First-principles data

## a shorted capacitor of polar (Pca21) ZrO2 (001) between W(110) electrodes, 8 cation planes thick, bcc W strained to fit the film, abrupt single-domain model, polarization counted from cubic fluorite, with 1/2 O removed and 1/2 N added for each outermost cation at its top interface, polarized away from the top interface
PBEsol on r²SCAN+rVV10 geometries results
remark: the same calculation in HSE06 missed its lab check
n-type SBH (polarization away from the interface): 1.22 eV
electron injection barrier at the electrode to which the polarization points: 1.62 eV
hole SBH at the interface on the tail side of the polarization vector: 2.63 eV
p-type SBH (polarization into the interface): 2.22 eV

## amorphous In-Ga-Zn-O (In:Ga:Zn = 2:3:1), Ga atom (neighbours O at 1.84, 1.85, 2.06 and 2.09 Å; H at 1.60 Å; nearest metal Zn at 2.98 Å; 1.6 Å from the defect) at an O vacancy holding one H (charge -1; as H on metal; the missing O was bonded to 3 In and 1 Ga; nearest metals Ga at 2.0 Å, In at 2.3 Å, In at 2.3 Å, In at 2.4 Å and Ga at 2.8 Å)
LAK ΔSCF on r²SCAN geometries results
remark: not checked against measurements; a learned potential made the glass; it may ionize in a larger cell; metals trap two of the electrons, and in HSE06 such forms are almost never as stable as charge +1; includes a lasting rearrangement of the glass; without the cell's charged background, about 0.2 eV higher per unit of positive charge
Ga 2p BE shift vs. mean Ga BE of the defect-free film: -0.44 eV

## a single Cr adatom at a close-packed step of Ni(100)
transition-state theory on r²SCAN+rVV10 with RPBE's prefactor results
remark: this method missed its lab check on barriers
step-down hop rate per path at 25 °C: 0.011 s⁻¹
step-down hop rate per path at 100 °C: 8.9 s⁻¹
step-down hop rate per path at 250 °C: 19000 s⁻¹
step-down hop rate per path at 400 °C: 1.4e+06 s⁻¹

## free h-BN monolayer in vacuum, recoil ejection of N from the surface, kick along the outward normal to the N atom, which has 3 N-B bonds to the surface and is outermost, 4.06 nm² cell at 0 K
RPBE on r²SCAN geometries results
remark: not checked against measurements
ΔE for removal of neutral N to infinity (all atoms frozen): 12.57 eV

## In interstitial in a-W₂C, relaxed from the largest voids, mean over sites
r2SCAN results
remark: a learned potential made the glass
net Bader charge on In in the relaxed resting position: 0.38 e
volume assigned to indium at rest by Bader partitioning of the charge density: 15.8 Å^3
m_In at the local minimum: 0 μ_B
d_min(In–X) at rest, X = any neighbouring atom: 2.37 Å

## amorphous Si₃N₄ slab terminated by NH₂ (4.3 nm⁻²) and NH (4.3 nm⁻²), C atom (bonded to 3 H and N; C-N 1.46 Å) of intact adsorbed Hf(NMe2)4, coverage 0.86 per nm²
HSE06 ΔSCF on r²SCAN+rVV10 geometries results
remark: not checked against measurements; one small patch, and a learned potential made the glass; the surface is metastable, as it has a lower form; a bond of the surface opens
core-level C 1s binding-energy shift relative to C bonded to 3 H and N in gaseous Hf(NMe2)4, a mean over 8 such atoms: -1.67 eV

## La,Sc-codoped polar orthorhombic (Pca2_1) ZrO₂ with La on 3.12% and Sc on 3.12% of the cation sites and compensating vacancies on 1.56% of the O sites, stress-free, one quasi-random Zr30LaScO63 cell, uniform polarization reversal with oxygen crossing the cation planes, through Pbcm
LDA results
remark: not checked against measurements
ferroelectric switching energy barrier: 126.3 meV per formula unit
reaction energy of polarization switching, E_final − E_initial, without dopant rearrangement: -1.8 meV per formula unit
switched charge density along c divided by two (P_s): 65.4 μC cm⁻²

## dissociation step *SiBr(CH₃)₂ → *SiBrCH₃ + *CH₃ on the (110) facet of W
r²SCAN+rVV10//rev-vdW-DF2 results
remark: not checked against measurements
Δ_rE for separately adsorbed species: 0.08 eV

## α-cristobalite SiO₂(101) with 4.9 Q3 silanols (single Si-OH) per nm², reaction O-Ta(NMe2)4* + O3 → O-Ta(NMe2)3(NMeCH2-OOOH)* (oxidant's insertion; following O-H* + Ta(NMe2)5 → O-Ta(NMe2)4* + HNMe2; the grafted Ta is bonded to one O of the surface), 1.63 nm² cell
r²SCAN+rVV10 results
zero-point correction to E_TS, with the separated reactants as the zero of energy: 0.01 eV
difference in zero-point energy between the product and the separated reactants (product minus reactants): 0.12 eV

## H₃O⁺-mediated Si–N bond hydrolysis in SiF₃–NHCH₃ (SiCN cluster model) in aqueous solution, 3 further explicit waters, etchant at 1 mol/L, associative path
DLPNO-CCSD(T)/CBS//B3LYP-D4 plus ωB97M-V/SMD solvation results
remark: this method missed its lab check; probably too high, as the hydronium must stay beside the bond
ΔG_RC relative to isolated reactants (T = 25 °C): 43.3 kJ/mol
ΔG‡(TS1) vs. separated reactants (Si–O formation, 25 °C): 42.5 kJ/mol
free energy of intermediate 1 (adduct) at 25 °C with respect to the separated reactants: -19.8 kJ/mol
Gibbs free energy change from the isolated reactants to the second transition state (hydrogen transfer) at 25 °C: -16.8 kJ/mol
Gibbs free energy of the second intermediate (adduct) relative to the separated reactants at 25 °C: -32.7 kJ/mol
Gibbs free energy change from the isolated reactants to the third transition state (coupled Si-N cleavage and H transfer) at 25 °C: 22.5 kJ/mol

## amorphous InGaO_x (In/Ga = 3/1), In atom (with a share of the trapped electrons; neighbours O at 2.03, 2.17 and 2.18 Å; nearest metal In at 3.10 Å; 1.5 Å from the defect) at an O vacancy (charge 0; the missing O was bonded to 4 In; nearest metals In at 1.5 Å, In at 2.2 Å, In at 2.2 Å, In at 2.5 Å and In at 3.7 Å)
HSE06 ΔSCF on r²SCAN geometries results
remark: not checked against measurements; a learned potential made the glass
In 3d BE shift vs. mean In BE of the defect-free film: 0.02 eV

## unpassivated Rh(111) surface, reaction OMe* → H2C=O* + H* (ligand's decomposition on a metal; following MeOH → OMe* + H), 0.99 nm² cell
transition-state theory on rev-vdW-DF2//r²SCAN+rVV10 results
remark: its electronic state is in doubt; r2SCAN+rVV10's magnetism here may be an artefact
base-10 logarithm of the barrier-crossing rate constant in s⁻¹ at 100 °C: 6.5
base-10 logarithm of the barrier-crossing rate constant in s⁻¹ at 200 °C: 7.8
base-10 logarithm of the barrier-crossing rate constant in s⁻¹ at 300 °C: 8.6
base-10 logarithm of the barrier-crossing rate constant in s⁻¹ at 400 °C: 9.2

## monoclinic HfO2(010) between Mo(110) electrodes with 5.6 more O per nm², O atom (bonded to 2 Hf at 2.00 to 2.07 Å and 1 Mo at 2.20 Å; 2.8 Å from the defect's centre; 2.0 Å into the monoclinic HfO2(010) from the electrode's outer plane) at Si on Mo's site (0.4 Å into the electrode from the electrode's outer plane) in a stack
LAK ΔSCF on r²SCAN geometries results
remark: atoms' shifts narrowly missed their lab check; one small model of the interface; includes a wider rearrangement of the stack
O 1s core-level shift (CLS) referenced to the same atom in the defect-free cell: -0.33 eV

## amorphous In-Ga-Zn-O (In:Ga:Zn = 1:1:4), Zn atom (bonded to 4 O; 3.98 Å from the defect) at an O vacancy holding one H (charge +1; as H on metal; the missing O was bonded to 1 In and 2 Zn; nearest metals Zn at 1.7 Å, Zn at 1.7 Å, Zn at 2.8 Å, In at 3.0 Å and In at 3.3 Å)
LAK on r²SCAN geometries results
remark: such values missed their lab check; a learned potential made the glass; includes a lasting rearrangement of the glass
QCC C_Q for Zn-67: 24.1 MHz

## formation of SiH₂I* and I* from SiH₂I₂* on the Co/Si-terminated CoSi(100) slab with Co preadsorbed at an areal density of 20.5 nm⁻², 1.17 nm² cell
harmonic transition-state theory on optB88-vdW//rev-vdW-DF2 results
remark: the same calculation in rev-vdW-DF2 missed its lab check on clean surfaces' barriers; further bonds break past the saddle
log10 of the reaction probability per incident gas molecule at 300 °C: 0.0

## ZnInGaO4 (R3m), Be on Ga's site, ordered model, charge +1, no free-carrier scattering, averaged over directions
PBEsol (partly with r²SCAN force constants) + T-matrix and Boltzmann transport results
remark: the same calculation in r2SCAN missed its lab check on dopants that give free carriers; the defect's scattering is probably a little low; the real, disordered material conducts heat much less well
defect concentration at which κ_latt(300 K) is 10% below its defect-free value: 2.5e+19 per cm³
defect concentration at which κ_latt(300 K) is 50% below its defect-free value: 6.5e+20 per cm³

## ligand-exchange pathway from CuCl + GeH₄ to CuH + GeH₃Cl in the gas phase
ωB97M-V//ωB97X-D3(BJ) results
remark: not checked against measurements; the saddle lies below the separated products
activation enthalpy at 298 K relative to the separated reactants on the singlet surface: 21.4 kJ/mol

## Ti(CH₃)Cl₃* → Ti(CH₂)Cl₃* + H* on Si-terminated C54-TiSi₂(111) with preadsorbed N(CH₃)₂ at 3.7 nm⁻², 1.36 nm² cell
optB88-vdW//rev-vdW-DF2 results
remark: the same calculation in rev-vdW-DF2 missed its lab check on clean surfaces' barriers; the barrier may be far too high, as the path may not begin at the reactant's lowest pose
forward activation barrier from the adsorbed reactant: 1.42 eV
transition-state energy relative to the gas-phase reactant: 0.68 eV

## wurtzite ZnO (P63mc), Re on Zn's site, charge +2, spin 3/2, about Cs symmetry, nucleus: Zn with 4 O at 1.96 to 2.07 Å, 3.47 Å from the atom with the most spin, mean of 2 alike
HSE06 results
remark: the isotropic part lacks core polarization
principal component of A(⁶⁷Zn) with the smallest absolute value: 3.24 MHz
⁶⁷Zn principal hyperfine coupling constant (intermediate in magnitude): 3.25 MHz
largest-magnitude principal value of the ⁶⁷Zn hyperfine tensor: 4.01 MHz

## isolated slab with 6 metal-atom layers built from bulk P21/c HfO₂ in the (1̄11) orientation, with 2 H2O taken up on each face, doped with 1 La for Hf and 1 interstitial H per 44 Å² cell, dopants in the second cation layer
r²SCAN+rVV10 results
remark: this method missed its lab check
segregation energy E_seg relative to the centre of the film (negative if favourable): -0.011 eV per La

## rutile titanium dioxide (P4₂/mnm, tetragonal), Co_Ti center, charge 0, spin 1/2, about C1 symmetry, nucleus: Ti with 6 O at 1.88 to 2.01 Å, 3.5 Å from the atom with the most spin
HSE06 results
remark: not checked against measurements; a lower, rearranged state exists
⁴⁷Ti quadrupolar coupling constant: -22.3 MHz
asymmetry of the EFG tensor: 0.05

## clean AlAs(110) surface, reaction PH2C(CH3)3(g) → PHC(CH3)3* + H* (dissociative adsorption; PHC(CH3)3 goes to the Al atom and H to the As atom) at two bonded surface atoms (bare Al and bare As), 1.36 nm² cell
HSE06-D3(BJ)//r²SCAN+rVV10 results
remark: not checked against measurements
ΔE_ads of the pre-reaction complex (negative when bound): -1.60 eV
E_rxn of the product vs. separated reactants: -0.73 eV

## rhombohedral bismuth telluride, Bi-site vanadium
HSE06 results
remark: this method missed its lab check on levels
zero-phonon line for electron capture in charge state 0: 0.70 eV
reorganization energy for electron capture by the q = 0 defect: 0.18 eV
average phonon energy for electron capture in charge state 0: 13 meV
S (Huang–Rhys, lower bound) for e⁻ capture at q = 0: 13.7
classical electron capture barrier for charge state 0: 0.38 eV
PL band maximum ħω_max for radiative capture of a CBM electron in charge state 0: 0.52 eV

## gaseous SnEt2Cl2, name: dichlorodiethyltin
binary-encounter-Bethe (BEB) theory on G0W0 levels//ωB97X-D3(BJ) results
remark: not checked against measurements
Maxwellian-averaged ionization rate coefficient at an electron temperature of 2 eV: 4.6e-16 m³/s
Maxwellian-averaged ionization rate coefficient at an electron temperature of 3 eV: 4.3e-15 m³/s
Maxwellian-averaged ionization rate coefficient at an electron temperature of 5 eV: 3e-14 m³/s
Maxwellian-averaged ionization rate coefficient at an electron temperature of 10 eV: 1.6e-13 m³/s